First-principles data

amorphous In₃GaZn₂O₈ capped with amorphous Al₂O₃, Ga atom (bonded to 4 O at 1.78 to 1.92 Å; 2.6 Å from the defect's centre; 0.9 Å into the amorphous In3GaZn2O8 from the interface) at an O vacancy with added H (charge +3; 0.9 Å into the amorphous In3GaZn2O8 from the interface) in a stack
functional: PBEsol ΔSCF on HSE06 geometries
remark: atoms' shifts narrowly missed their lab check; one small model of the interface; includes a wider rearrangement of the stack; atoms move off their sites; the passivant doesn't stay bonded at the defect
Ga 2p core-level shift relative to the same atom in the defect-free structure: 0.89 eV
Ga 2p core-level shift in the initial-state approximation, with respect to the same atom in the absence of the defect: 0.97 eV
final-state relaxation contribution to the Ga 2p BE shift vs. the same atom with no defect: -0.08 eV

a-In-Ga-O (cation ratio In:Ga = 1:1), O atom (neighbours In at 2.02 Å (which has 5 O), In at 2.08 Å (6 O), In at 2.09 Å (5 O)), defect-free, quenched sample 6, 1 eV broadening, energy scale calibrated to ZnO's measured peak
functional: LAK with a full core hole on r2SCAN geometries
remark: such values missed their lab check; a learned potential made the glass
O K-edge onset energy (σ = 0.25 Mb): 531.53 eV
O K-edge XAS intensity-weighted average energy (IWAE, 528–548 eV): 538.28 eV
O K-edge XANES peak energy (peak 1 of 3): 533.2 eV
O K-edge absorption peak energy (2nd of 3 peaks): 535.5 eV
photon energy at the 3rd of 3 O K-edge absorption maxima: 537.9 eV

CH3 adsorbed on Al-terminated D023-ZrAl3(110)
functional: rev-vdW-DF2
remark: this method missed its lab check
adsorption energy E_ads (negative = bound): -2.19 eV
E_f (vs. CH₄(g), H₂(g)): 0.27 eV

a-Ga-Zn-O (cation ratio Ga:Zn = 1:2), Zn atom (bonded to 4 O at 1.90 to 2.10 Å), defect-free, quenched sample 7
functional: r2SCAN with semicore states
remark: such values missed their lab check; a learned potential made the glass; the sign means little, as η is near 1
⁶⁷Zn NMR quadrupolar coupling parameter C_Q: -19.4 MHz

P-4m2 phase of GaAlAs₂ with sulfur substituted for 1.56% of its arsenic atoms (3.4×10²⁰ dopants per cm³), ordered alloy, periodic array of neutral dopants, at the undoped r2SCAN lattice, no spin-orbit coupling
functional: LAK on r2SCAN geometries
remark: not checked against measurements; the sampled k-points may miss some valleys
E_F relative to the CB edge (undoped host, equal number of excess electrons, jellium countercharge): 0.313 eV

OH-terminated α-cristobalite SiO₂(101), 4.9 single SiOH/nm², reaction O-SbCl2* + Te(SiMe3)2 → O-SbCl(Te(SiMe3))* + SiMe3Cl (ligand swap with a co-reactant; following O-H* + SbCl3 → O-SbCl2* + HCl; the grafted Sb is bonded to one O of the surface), 1.63 nm² cell
functional: r2SCAN+rVV10
zero-point vibrational energy (ZPVE) correction to the barrier height, measured from the adsorbed state: 0.01 eV
zero-point vibrational contribution to the energy of the activated complex, relative to the separated reactants: 0.02 eV
ΔZPE_ads before reaction: 0.01 eV
zero-point energy correction to the reaction energy from the separated reactants to the separated products: -0.01 eV

β-Si₃N₄(0001) surface terminated with 6.0 NH₂ and 6.0 NH per nm², band of the antisymmetric N-H stretch of weakly hydrogen-bonded NH2 bonded to Hf and Si (the lower in wavenumber of 2 such; one mode per cell) at the reacting site after the step N-HfCl2(NH2)* + NH3 → N-HfCl(NH2)2* + HCl (earlier: HfCl4 binds at N-H and loses Cl as HCl, then NH3 replaces the grafted group's Cl with NH2, releasing HCl), 1.5 nm² cell
functional: PBEsol
remark: the product may have lower forms
bond length averaged over the stretching bonds: 1.027 Å

CoO₂Pt in R3̄m, no. 166, delafossite structure, in tension along [10-10], other stresses relaxed
functional: r2SCAN
strain perpendicular to both the pulling direction and [1̄21̄0] at 15% axial extension: -2.1 %
strain perpendicular to both the pulling direction and [1̄21̄0] at 17.5% axial extension: -2.4 %
strain perpendicular to both the pulling direction and [1̄21̄0] at 20% axial extension: -2.6 %
strain perpendicular to both the pulling direction and [1̄21̄0] at 22.5% axial extension: -2.9 %
strain perpendicular to both the pulling direction and [1̄21̄0] at 25% axial extension: -3.2 %